Au₂Pd in Immm, #71, (101) slab; r2SCAN; γ_surf 1.1 J m-2
Cl₂Se₃Zn₄ in I-4m2, #119; r2SCAN+rVV10; bulk modulus K 35 GPa
CdGeNa₂S₄ in I-4, #82; r2SCAN+rVV10; average volume per atom 24 Å³/atom
Al₅GeV₂ in P4/mmm, #123; r2SCAN; calculated density 4.39 g cm⁻³; cohesive energy Ec 4.16 eV atom⁻¹; N(EF) 0.071 per eV per atom
Br₆HfHg₂ in P-1, #2; r2SCAN+rVV10; formation energy per atom -1.1 eV atom⁻¹
B₆MgTi₂ in P6/mmm, #191; r2SCAN; net magnetization 0.0 Bohr magnetons per atom
AlAu₂Ir₂Mn₂ in I4/mmm, #139; r2SCAN; average volume per atom 15 Å³/atom
CrO₈RuSr₂ in I-4m2, #119; HSE06; theoretical smallest valence-to-conduction band separation at the same k-point 2.64 eV
Sr2CeZrO6 in R3; r2SCAN; calculated density 5.26 g cm⁻³; E_compound − E_competing phases 62 meV per atom; cohesive energy Ec 6.49 eV atom⁻¹
B₆Co₁₄Fe₃Ni₆ in R-3m, #166; r2SCAN; maximum local magnetic moment 3.16 μ_B; Js 1.27 T; absolute spin polarisation at the Fermi level 39 %; FM stabilisation energy against the most favourable competing order 41 meV per magnetic atom
TaNiP in Pnma, (210) surface, no spin; PBEsol; γ_surf 1.9 J m-2
NaOs₆Si₆Sr₂Y₂ in Amm2, #38; r2SCAN; theoretical electronic band gap 0.0 eV
NiPdAl2 in Fm-3m, (110) surface; RPBE; H adsorption energy (RPBE) -0.01 eV
Al₂Ir₂PtSbTa₃ in I-4m2, #119; r2SCANh; theoretical electronic band gap 0.9 eV
IrGe2 in Fm-3m; r2SCAN; formation energy per atom -0.2 eV atom⁻¹
Pt7Ge in Fm-3m, (110) surface; r2SCAN; γ_surf 1.6 J m-2
Cr₂Mo in Fd-3m, #227, dilute Cu impurity; r2SCAN; solution energy of Cu relative to its pure element 0.18 eV; E_sol(Cu) at the solubility limit 0.18 eV; Cu solute misfit volume ΔV -0.4 Å3; change in heat of solution ΔH_sol on going from the elemental reference to saturation 0.00 eV
Fe₂K₂O₁₆Si₅Sn in P1, #1; r2SCAN+U; maximum local magnetic moment 3.83 μ_B; Js 0.00 T; FM stabilisation energy against the most favourable competing order -4.7 meV per magnetic atom
ClCs₂F₄O₂Ta in Cmc2₁, #36; r2SCAN+rVV10; self-trapped hole (STH) binding energy 1.47 eV; hole polaron level depth (ε_pol − E_VBM) 3.00 eV
B₃Hf₂Hg₂ in R-3m, #166; r2SCAN; net magnetization 0.0 Bohr magnetons per atom
In₂O₄W in C2, #5; r2SCAN+rVV10; net magnetization 0.0 Bohr magnetons per atom
BeHgTe₄Zn₂ in I-42m, #121; G0W0 from r2SCAN (with r2SCAN's spin-orbit coupling added); theoretical minimum direct band gap (G0W0+SOC) 1.98 eV; theoretical energy difference between the lowest direct and fundamental quasiparticle gaps (G₀W₀ including spin–orbit coupling) 0.00 eV
breyite (calcium metasilicate); HSE06; theoretical smallest valence-to-conduction band separation at the same k-point 6.60 eV
B₂CLa in R-3m, #166; PBEsol; net magnetization 0.0 Bohr magnetons per atom